DFT-PBEsol run on RhIn5 (Pmma), neutral In vacancy (site 1 of 4), 24-atom cell finished: density of states within about 0.4 eV of the Fermi level = 0.435 states/eV per atom
DFT (LDA) run on TiTaRuAl₅ (P4/mmm), neutral Hᵢ, 32-atom cell finished: density of states within about 0.4 eV of the Fermi level = 0.614 states/eV per atom
DFT-PBEsol run on MgScGa (P31m), Cd_Ga (next to 6 Mg and 3 Sc), 1 in 9 finished: density of states within about 0.4 eV of the Fermi level = 0.422 states/eV per atom
optB88-vdW run on Pt₃Pd₇ (P1̄) finished: density of states within about 0.4 eV of the Fermi level = 1.649 states/eV per atom
vdW-DF2 run on Nb₄AuSiC₂ (P6̄m2), N_C, 1 in 8 finished: density of states within about 0.4 eV of the Fermi level = 0.515 states/eV per atom
LAK run on Mg₁₂RhIn₃ (P4/mmm) finished: density of states within about 0.4 eV of the Fermi level = 0.406 states/eV per atom
r²SCAN+SOC run on BaTiH₄ (R3̄m), neutral Va_H (9-fold site), 42-atom cell (remark: doubtful: the cells may differ in a second way, such as a distortion that only some of them made, so their differences needn't come from the stated change) finished: density of states within about 0.4 eV of the Fermi level = 0.308 states/eV per atom
DFT-PBEsol run on Nb₆WZn (I4/mmm), neutral Va_W, 32-atom cell finished: density of states within about 0.4 eV of the Fermi level = 1.015 states/eV per atom
DFT-PBEsol run on TiCo₄Au (F4̄3m) (remark: doubtful) finished: density of states within about 0.4 eV of the Fermi level = 1.285 states/eV per atom, spin polarisation near the Fermi level = -59.62 %, largest spin moment on one atom = 1.277 μB
DFT-HSE06 run on hcp Ag (P6₃/mmc), Pd_Ag, 1 in 36 finished: density of states within about 0.4 eV of the Fermi level = 0.255 states/eV per atom
DFT (LDA) run on Y₆ZnSe₅ (C2/m) finished: density of states within about 0.4 eV of the Fermi level = 0.403 states/eV per atom
r²SCAN+rVV10 run on Sc₃RhAu₂ (P4/mmm) finished: density of states within about 0.4 eV of the Fermi level = 0.620 states/eV per atom
r²SCAN+SOC run on V₆IrGe (Pm3̄) finished: density of states within about 0.4 eV of the Fermi level = 0.937 states/eV per atom
DFT-PBEsol run on Co₇Ag₅Cu₂ (P3m1), Ni_Co (site 1 of 7), 14.3% Ni finished: density of states within about 0.4 eV of the Fermi level = 0.782 states/eV per atom, spin polarisation near the Fermi level = -57.21 %, net spin moment of the cell = 10.87 μB, largest spin moment on one atom = 1.773 μB
r²SCAN+rVV10 run on Ti₂TaMo₆ (C2/m) finished: density of states within about 0.4 eV of the Fermi level = 0.805 states/eV per atom
r²SCAN+SOC run on Nb₅WC₂N₄ (Imm2) finished: density of states within about 0.4 eV of the Fermi level = 0.312 states/eV per atom